First-principles data

## Ag2 Li7 Mg5 Ni4 [Cm], +1% biaxial strain parallel to (001), zero out-of-plane strain
PET-OMAD-S (machine-learned potential) results
ΔE vs. the undeformed cell: 1.092 meV/atom
average in-plane stress (σxx + σyy)/2 (tensile > 0): 1.156 GPa